C30H12S4 (P-1) by rVV10 -> bulk modulus B0 12 GPa
MnFeGa (Pnma, orthorhombic) by N12 -> density of electronic states g(E) within roughly 0.4 eV on either side of the Fermi level 0.769 states/eV per atom, spin polarization near the Fermi level -6.16 %, maximum atom-resolved spin moment 2.754 μ_B
PtNi₂ (P3̄m1, trigonal) by BEEF-vdW -> density of electronic states g(E) within roughly 0.2 eV on either side of the Fermi level 1.586 states/eV per atom, mean carrier speed at the Fermi energy 2.772 10⁵ m/s, spin polarization near the Fermi level -76.27 %, maximum atom-resolved spin moment 0.747 μ_B
In2AgSb (P4/mmm) by HSE06 -> frequency of the lowest Γ-point optical mode (negative values denote imaginary frequencies) -47.52 cm⁻¹
Am₂O₂BrCl (P4mm, tetragonal), +3% (100) biaxial strain by mBEEF -> maximum atom-resolved spin moment 6.160 μ_B
fcc Ar (Fm3̄m, cubic) by MGGAC (remark: doubtful) -> direction-averaged hole mass mh (harmonic mean) 2.964 mₑ
Pb₅GeSe₃S₃ (P4/mmm, tetragonal) by r²SCAN -> frequency of the lowest Γ-point optical mode (negative values denote imaginary frequencies) -121.6 cm⁻¹
gamma-SeO₂, -1% (001) biaxial strain by r²SCAN+D3(BJ) -> cell parameter a 5.033 Å, unit-cell parameter b 4.445 Å, c-axis length 14.88 Å, calculated density 4.430 g/cm^3, mean nearest-neighbour (NN) spacing 1.691 Å, distance from oxygen to the closest atom in its first coordination shell 1.633 Å [measured: unstrained SeO2 (downeyite, P42/mbc): density = 4.15 g/cm³]
NpSn₃ (Pm3̄m, cubic), +1.5% (001) biaxial strain by LDA -> net spin moment 0.0 μB/atom
V₂MoGe₂ (P4/mbm, tetragonal), -1% (110) biaxial strain by LDA -> density of electronic states g(E) within roughly 0.2 eV on either side of the Fermi level 0.929 states/eV per atom
Ca₃BeN₂O (P4/mmm, tetragonal) by HISS -> frequency of the lowest Γ-point optical mode (negative values denote imaginary frequencies) 129.5 cm⁻¹
Cu₄Zn₃ (Immm, orthorhombic), at 7.5 GPa by HSE06 -> theoretical band gap 0.0 eV
YCo₃B₂ (P6/mmm, hexagonal) by HSE06 -> density of electronic states g(E) within roughly 0.2 eV on either side of the Fermi level 0.302 states/eV per atom
Pd₆Te (R3̄m, rhombohedral) by PET-OMat-S (machine-learned potential) -> elastic stiffness c11 217.9 GPa, elastic stiffness c12 127.4 GPa, elastic stiffness c13 93.59 GPa, elastic stiffness c33 251.9 GPa, elastic stiffness c44 17.96 GPa
Zr3TaIn2C2 (P3m1) by r²SCAN -> bulk modulus B0 136 GPa
CrCo₃S₄ (P4̄3m, cubic), -1% (001) biaxial strain by PBEsol -> E_strained − E_unstrained 1.703 meV per atom, ⟨σ∥⟩ (tension positive) -1.593 GPa